Q: What does r2SCAN give for SrNiRhSi2 [I-4m2]?
A: The states at the Fermi level per eV per atom of its element (Sr 4d) is 0.41, the states at the Fermi level per eV per atom of its element (Ni 3d) is 0.92, the states at the Fermi level per eV per atom of its element (Rh 4d) is 0.75 and the states at the Fermi level per eV per atom of its element (Si 3p) is 0.43.

Task: estimate the r2SCAN result for PtCuAu [Cmcm].
Answer: states at the Fermi level per eV per atom of its element (Pt 5d) 0.50, states at the Fermi level per eV per atom of its element (Cu 3d) 0.16 and states at the Fermi level per eV per atom of its element (Au 5d) 0.14

Task: estimate the r2SCAN result for Pd5Cu2Au5 [C2/m].
Answer: states at the Fermi level per eV per atom of its element (Pd 4d) 0.50, states at the Fermi level per eV per atom of its element (Cu 3d) 0.13 and states at the Fermi level per eV per atom of its element (Au 5d) 0.13

Q: What does r2SCAN give for SrCa3Ni8 [R3m]?
A: The states at the Fermi level per eV per atom of its element (Sr 4d) is 0.32, the states at the Fermi level per eV per atom of its element (Ca 3d) is 0.21 and the states at the Fermi level per eV per atom of its element (Ni 3d) is 0.83.

Q: What does r2SCAN give for MgAg6Al5 [Cmmm]?
A: The states at the Fermi level per eV per atom of its element (Ag 4d) is 0.060 and the states at the Fermi level per eV per atom of its element (Al 3p) is 0.29.

Q: What does r2SCAN give for Sc3IrZn [Cmcm]?
A: The states at the Fermi level per eV per atom of its element (Sc 3d) is 0.47, the states at the Fermi level per eV per atom of its element (Ir 5d) is 0.31 and the states at the Fermi level per eV per atom of its element (Zn 3d) is 0.009.

Task: estimate the r2SCAN result for SrAg2Ga6 [Immm].
Answer: states at the Fermi level per eV per atom of its element (Sr 4d) 0.20, states at the Fermi level per eV per atom of its element (Ag 4d) 0.093, states at the Fermi level per eV per atom of its element (Ga 4s) 0.032 and states at the Fermi level per eV per atom of its element (Ga 4p) 0.37

Q: What does r2SCAN+rVV10 give for In2Sn2Bi3 [Cmmm]?
A: The states at the Fermi level per eV per atom of its element (In 5s) is 0.19, the states at the Fermi level per eV per atom of its element (In 5p) is 0.33, the states at the Fermi level per eV per atom of its element (Sn 5s) is 0.096, the states at the Fermi level per eV per atom of its element (Sn 5p) is 0.51, the states at the Fermi level per eV per atom of its element (Bi 6s) is 0.050 and the states at the Fermi level per eV per atom of its element (Bi 6p) is 0.52.

Q: What does r2SCAN give for VPd6Pt2 [Fmmm]?
A: The states at the Fermi level per eV per atom of its element (V 3d) is 0.86, the states at the Fermi level per eV per atom of its element (Pd 4d) is 0.90 and the states at the Fermi level per eV per atom of its element (Pt 5d) is 0.91.

Q: What does r2SCAN give for MgFe3Rh4 [Pmmm]?
A: The states at the Fermi level per eV per atom of its element (Fe 3d) is 0.46 and the states at the Fermi level per eV per atom of its element (Rh 4d) is 0.11.

Q: What does r2SCAN give for Ti5Ta5Ge6 [Amm2]?
A: The states at the Fermi level per eV per atom of its element (Ti 3d) is 1.05, the states at the Fermi level per eV per atom of its element (Ta 5d) is 0.82, the states at the Fermi level per eV per atom of its element (Ge 4s) is 0.020 and the states at the Fermi level per eV per atom of its element (Ge 4p) is 0.098.

Q: What does r2SCAN give for K3Cu8Te2S4 [C2/m]?
A: The states at the Fermi level per eV per atom of its element (Cu 3d) is 0.24, the states at the Fermi level per eV per atom of its element (Te 5s) is 0.006, the states at the Fermi level per eV per atom of its element (Te 5p) is 0.50 and the states at the Fermi level per eV per atom of its element (S 3p) is 0.37.

Q: What does r2SCAN+rVV10 give for Ba10Bi4O3 [I4/mmm]?
A: The states at the Fermi level per eV per atom of its element (Ba 5d) is 0.68, the states at the Fermi level per eV per atom of its element (Bi 6s) is 0.007, the states at the Fermi level per eV per atom of its element (Bi 6p) is 0.080 and the states at the Fermi level per eV per atom of its element (O 2p) is 0.013.

Q: What does r2SCAN give for Co2Ni [I41/amd]?
A: The states at the Fermi level per eV per atom of its element (Co 3d) is 0.71 and the states at the Fermi level per eV per atom of its element (Ni 3d) is 0.54.

Q: What does r2SCAN+rVV10 give for La6Ge2PN [P21/c]?
A: The states at the Fermi level per eV per atom of its element (La 5d) is 0.57, the states at the Fermi level per eV per atom of its element (La 4f) is 0.061, the states at the Fermi level per eV per atom of its element (Ge 4s) is 0.012, the states at the Fermi level per eV per atom of its element (Ge 4p) is 0.17, the states at the Fermi level per eV per atom of its element (P 3p) is 0.079 and the states at the Fermi level per eV per atom of its element (N 2p) is 0.053.

Q: What does r2SCAN give for CaAu4As [F-43m]?
A: The states at the Fermi level per eV per atom of its element (Ca 3d) is 0.19, the states at the Fermi level per eV per atom of its element (Au 5d) is 0.075, the states at the Fermi level per eV per atom of its element (As 4s) is 0.053 and the states at the Fermi level per eV per atom of its element (As 4p) is 0.95.